Simulation summary

compound & symmetry & system & method & remark & result & observed \\
\hline
AgAuSn & F$\bar{4}$3m & (1 1 0)-oriented surface, 13.6 Å film & HSE06 & - & WF 4.44 eV & - \\
RaO & Fm$\bar{3}$m & (1 1 0)-oriented surface, 10.0 Å film & N12-SX & - & ionization energy 2.78 eV & - \\
Ga2AsSb & Pmn21 & (100) surface, 4.2 Å film & HSE06 & - & computed lowest direct bandgap 2.088 eV & bulk GaAs0.5Sb0.5 (alloy, F-43m): band gap 0.81 eV \\
β-PdCu & - & cadmium replacing copper (CdCu), 1 in 16 & r2SCAN+SOC & - & substitution energy -0.65 eV & - \\
Y$_2$Pd$_2$Ga$_3$ & C2/m & neutral antisite palladium on the yttrium sublattice (PdY), 28-atom cell & r²SCAN & - & mean outward relaxation of the nearest neighbours around the defect -0.057 Å; maximum host-atom displacement 0.345 Å & - \\
HfZr4MoN6 & P3m1 & W substituting for Zr (site 1 of 4), 1 in 16 & r²SCAN & - & length of lattice vector a 3.125 Å; unit cell dimension c 16.42 Å; avg. dopant–NN distance (6 neighbors) 2.175 Å; relative variation of the volume per atom -0.267 % & - \\
Pt$_3$SSe$_3$Te$_2$ & Cm & neutral antisite tellurium on the selenium sublattice (TeSe) (site 1 of 3), 27-atom cell & r2SCAN+D3(BJ)-ATM & - & density of states within about 0.4 eV of the Fermi energy 0.232 states/eV per atom & - \\
CsCuSe & Cmcm & (1 0 0)-oriented surface, 8.2 Å film & LDA & doubtful: it includes the strain energy of another functional's geometry & surface formation energy 0.37 J m⁻² & - \\